When a C-for-B substitution in SrRh2B2 (No. 70) (1 of 12 replaced) is calculated with r²SCAN, the a is 6.033 Å, the b-axis lattice constant is 9.384 Å, the lattice constant c is 10.60 Å, the mean dopant–neighbour distance over the 4 closest atoms is 2.063 Å and the ΔV_atom/V_atom is -0.558 %.

When Cu5AlP (P4/mmm) is calculated with r²SCAN, the a is 3.797 Å and the lattice constant c is 6.170 Å.

When an Al-for-Be substitution in BeTl2GeTe4 (No. 121) (1 of 4 replaced) is calculated with r²SCAN, the a is 8.587 Å, the lattice constant c is 6.712 Å, the mean dopant–neighbour distance over the 4 closest atoms is 2.646 Å and the ΔV_atom/V_atom is 1.266 %.

When a Co-for-In substitution in pyrochlore In2Ge2O7 (1 of 8 replaced) is calculated with HSE, the a is 9.683 Å, the mean dopant–neighbour distance over the 2 closest atoms is 1.981 Å and the ΔV_atom/V_atom is -1.094 %.

When Mg2Sc3Cu (No. 123) is calculated with r²SCAN, the a is 3.262 Å and the lattice constant c is 12.06 Å.

When Co4CuGa5 (P4/mmm) is calculated with r²SCAN, the a is 2.872 Å, the lattice constant c is 14.46 Å, the D_calc is 9.023 g/cm^3, the average nearest-neighbour interatomic distance is 2.477 Å and the shortest interatomic distance d_min is 2.456 Å.

When a Sn-for-P substitution (site 1 of 2) in Cu3P2O8 (No. 146) (1 of 4 replaced) is calculated with r²SCAN (remark: not the ground state), the a is 7.638 Å, the lattice constant c is 9.441 Å, the mean dopant–neighbour distance over the 4 closest atoms is 1.939 Å and the ΔV_atom/V_atom is 3.328 %.

When a Cd-for-Pd substitution (next to 5 Pd and 5 Ti) in Ti3Pd5 (No. 123) (20% Cd doping) is calculated with r²SCAN, the a is 3.309 Å, the lattice constant c is 11.69 Å, the mean dopant–neighbour distance over the 10 closest atoms is 2.881 Å and the ΔV_atom/V_atom is 4.221 %.